DFT results

Calculations on N on Si's site next to Zn on Si's site in diamond cubic Si (Fd-3m) (in its lowest form at each charge) with HSE06 yield a formation energy change ΔE_form of the defect in charge state 0 for a -1.5% hydrostatic change in cell volume of -212 meV, a change in defect formation energy at -2% biaxial strain in the (001) plane, most favorable orientation, charge state 0 of -490 meV, a change in defect formation energy at -1% strain under uniaxial stress along [110] for charge state 0, most favorable orientation of -158 meV and a change in defect formation energy at +1% strain under uniaxial stress along [110] for charge state 0, most favorable orientation of 44 meV.

With HSE06, we obtain for H at an interstitial site in zircon-type HfSiO4 (lowest-energy structure taken separately for each charge) (remark: not checked against measurements) a hydrostatic strain-induced shift in formation energy for charge state q = +1 at ΔV/V = -1.5%, with EF at the valence band maximum of 41 meV, a hydrostatic strain-induced shift in formation energy for charge state q = +1 at ΔV/V = +1.5%, with EF at the valence band maximum of -40 meV, a formation energy at -2% (001) biaxial strain relative to the unstrained crystal, charge state +1, Fermi level at the valence band maximum of 76 meV, a formation energy at +2% (001) biaxial strain relative to the unstrained crystal, charge state +1, Fermi level at the valence band maximum of -62 meV, an E_form(ε = -1%) − E_form(ε = 0), uniaxial σ ∥ [100], q = +1, EF = EV, lowest-energy orientation of -15 meV and an E_form(ε = +1%) − E_form(ε = 0), uniaxial σ ∥ [100], q = +1, EF = EV, lowest-energy orientation of -51 meV.

Calculations on a zinc–oxygen divacancy in InGaZnO4 (P2/m) (chemically ordered cations, lowest-energy relaxed structure in each charge state) with HSE06 (remark: not checked against measurements) yield a hydrostatic strain-induced shift in formation energy for charge state q = +2 at ΔV/V = -1.5%, with EF at the valence band maximum of 42 meV, a hydrostatic strain-induced shift in formation energy for charge state q = +2 at ΔV/V = +1.5%, with EF at the valence band maximum of -71 meV, a formation energy at -2% (001) biaxial strain relative to the unstrained crystal, charge state +2, Fermi level at the valence band maximum of 62 meV, a formation energy at +2% (001) biaxial strain relative to the unstrained crystal, charge state +2, Fermi level at the valence band maximum of -163 meV, a change in defect formation energy at -1% strain under uniaxial stress along [100], charge state +2, Fermi level at the VBM of 81 meV and a change in defect formation energy at +1% strain under uniaxial stress along [100], charge state +2, Fermi level at the VBM of -92 meV.

Calculations on Y incorporated on the La sublattice in hexagonal La2O3 (lowest-energy structure taken separately for each charge) with HSE06 (remark: not checked against measurements) yield a formation energy change ΔE_form of the defect in charge state 0 for a -1.5% hydrostatic change in cell volume of -79 meV, a formation energy change ΔE_form of the defect in charge state 0 for a +1.5% hydrostatic change in cell volume of 75 meV, a strain-induced shift in formation energy under -2% in-plane biaxial strain on (001), charge state q = 0 of -163 meV, a strain-induced shift in formation energy under +2% in-plane biaxial strain on (001), charge state q = 0 of 126 meV, a change in defect formation energy at -1% strain under uniaxial stress along [100] for charge state 0, most favorable orientation of -18 meV and a change in defect formation energy at +1% strain under uniaxial stress along [100] for charge state 0, most favorable orientation of 9 meV.

With HSE06, we obtain for Li incorporated on the Ga sublattice next to Cl incorporated on the O sublattice in β-Ga2O3 (lowest-energy structure taken separately for each charge) (remark: the supercell may bias an open shell's anisotropy; not checked against measurements) a hydrostatic strain-induced shift in formation energy for charge state q = +1 at ΔV/V = -1.5%, with EF at the valence band maximum of 183 meV, a hydrostatic strain-induced shift in formation energy for charge state q = +1 at ΔV/V = +1.5%, with EF at the valence band maximum of -184 meV, a formation energy at -2% (001) biaxial strain relative to the unstrained crystal, charge state +1, Fermi level at the valence band maximum of 414 meV, a formation energy at +2% (001) biaxial strain relative to the unstrained crystal, charge state +1, Fermi level at the valence band maximum of -377 meV, a change in defect formation energy at -1% strain under uniaxial stress along [100], charge state +1, Fermi level at the VBM of 83 meV and a change in defect formation energy at +1% strain under uniaxial stress along [100], charge state +1, Fermi level at the VBM of -85 meV.

Calculations on Mn on Zr's site in monoclinic ZrO2 (P21/c) (in its lowest form at each charge) with HSE06 (remark: the supercell may bias an open shell's anisotropy; not checked against measurements) yield a formation energy change ΔE_form of the defect in charge state 0 for a -1.5% hydrostatic change in cell volume of -109 meV, a formation energy change ΔE_form of the defect in charge state 0 for a +1.5% hydrostatic change in cell volume of 114 meV, a strain-induced shift in formation energy under -2% in-plane biaxial strain on (001), charge state q = 0 of -392 meV, a strain-induced shift in formation energy under +2% in-plane biaxial strain on (001), charge state q = 0 of 318 meV, a ΔE^f (q = 0, σ ∥ [100], ε = -1%) of -31 meV and a ΔE^f (q = 0, σ ∥ [100], ε = +1%) of 35 meV.

With HSE06, we obtain for Cd incorporated on the Hf sublattice in monoclinic HfO2 (lowest-energy structure taken separately for each charge) (remark: not checked against measurements) a hydrostatic strain-induced shift in formation energy for charge state q = -2 at ΔV/V = -1.5%, with EF at the valence band maximum of 171 meV, a hydrostatic strain-induced shift in formation energy for charge state q = -2 at ΔV/V = +1.5%, with EF at the valence band maximum of -153 meV, a formation energy at -2% (001) biaxial strain relative to the unstrained crystal, charge state -2, Fermi level at the valence band maximum of 447 meV, a formation energy at +2% (001) biaxial strain relative to the unstrained crystal, charge state -2, Fermi level at the valence band maximum of -381 meV, a change in defect formation energy at -1% strain under uniaxial stress along [100], charge state -2, Fermi level at the VBM of 117 meV and a change in defect formation energy at +1% strain under uniaxial stress along [100], charge state -2, Fermi level at the VBM of -121 meV.

Calculations on Fe incorporated on the Zn sublattice in B4 ZnO (lowest-energy structure taken separately for each charge) with HSE06 (remark: not checked against measurements) yield a formation energy change ΔE_form of the defect in charge state 0 for a -1.5% hydrostatic change in cell volume of 19 meV, a strain-induced shift in formation energy under -2% in-plane biaxial strain on (001), charge state q = 0 of 30 meV, a change in defect formation energy at -1% strain under uniaxial stress along [100] for charge state 0, most favorable orientation of -2 meV and a change in defect formation energy at +1% strain under uniaxial stress along [100] for charge state 0, most favorable orientation of -10 meV.

Calculations on Cr on Ti's site in rock-salt TiN (Fm-3m) with PBEsol (remark: not checked against measurements) yield a hydrostatic strain-induced shift in formation energy at ΔV/V = -1.5% of -54 meV, a hydrostatic strain-induced shift in formation energy at ΔV/V = +1.5% of 50 meV, a ΔEf at -2% biaxial strain in the (001) plane of -129 meV, a ΔEf at +2% biaxial strain in the (001) plane of 95 meV, a strain-induced shift in formation energy, uniaxial stress along [100], ε = -1% of -25 meV and a strain-induced shift in formation energy, uniaxial stress along [100], ε = +1% of 22 meV.

With PBEsol, we obtain for W incorporated on the Ta sublattice in θ-TaN (P-6m2) (remark: a doubtful electronic state; not checked against measurements) a hydrostatic strain-induced shift in formation energy at ΔV/V = -1.5% of -54 meV, a hydrostatic strain-induced shift in formation energy at ΔV/V = +1.5% of 53 meV, a ΔEf at -2% biaxial strain in the (001) plane of -110 meV, a ΔEf at +2% biaxial strain in the (001) plane of 94 meV, a strain-induced shift in formation energy, uniaxial stress along [100], ε = -1% of -15 meV and a strain-induced shift in formation energy, uniaxial stress along [100], ε = +1% of 22 meV.

Calculations on Ga on Al's site in B2 NiAl (Pm-3m) with PBEsol (remark: not checked against measurements) yield a hydrostatic strain-induced shift in formation energy at ΔV/V = -1.5% of 4 meV, a hydrostatic strain-induced shift in formation energy at ΔV/V = +1.5% of -3 meV, a ΔEf at -2% biaxial strain in the (001) plane of -2 meV, a ΔEf at +2% biaxial strain in the (001) plane of -10 meV, a strain-induced shift in formation energy, uniaxial stress along [100], ε = -1% of 0 meV and a strain-induced shift in formation energy, uniaxial stress along [100], ε = +1% of -1 meV.

With PBEsol, we obtain for substitutional Cu in face-centered cubic Ir (remark: this method missed its lab check) a hydrostatic strain-induced shift in formation energy at ΔV/V = -1.5% of -74 meV, a hydrostatic strain-induced shift in formation energy at ΔV/V = +1.5% of 63 meV, a ΔEf at -2% biaxial strain in the (111) plane of -195 meV, a ΔEf at +2% biaxial strain in the (111) plane of 84 meV, a strain-induced shift in formation energy, uniaxial stress along [100], ε = -1% of -25 meV and a strain-induced shift in formation energy, uniaxial stress along [100], ε = +1% of 15 meV.